crystal	symmetry	case	functional	result
Th2SnN2Br	P4/nmm, No. 129	spin-paired calculation	DFT (r2SCAN)	theoretical density 8.42 g/cm^3; cohesive energy per atom 6.14 eV per atom; density of states at the Fermi level 0.168 per eV per atom
MgRuSn4	I4/mcm, No. 140	-	DFT (r2SCAN)	total magnetic moment per atom 0.00 μB per atom